DFT results

DFT-HSE06 predicts that monoclinic CdGePAs [Cc] has a calculated maximum gap around the Fermi energy of 1.121 eV and a calculated ε(lowest unoccupied) − ε(highest occupied) of 1.121 eV.
HSE12 gives the Ge_N defect (site 1 of 2) in alpha-SrCN2 (substituted fraction x = 1/16) a calculated maximum gap around the Fermi energy of 1.814 eV, a calculated ε(lowest unoccupied) − ε(highest occupied) of 1.409 eV, a M_tot per cell of 1 μ_B and a maximum local spin moment of 0.108 μ_B.
r²SCANh predicts that rhombohedral FrBe2BO3F2 [R32] has a calculated maximum gap around the Fermi energy of 7.034 eV and a calculated ε(lowest unoccupied) − ε(highest occupied) of 7.034 eV.
DFT-r2SCAN gives C substituting for P in Rb2Mg3GeP4 [C222] (1 in 16) a calculated maximum gap around the Fermi energy of 0.815 eV and a calculated ε(lowest unoccupied) − ε(highest occupied) of 0.815 eV.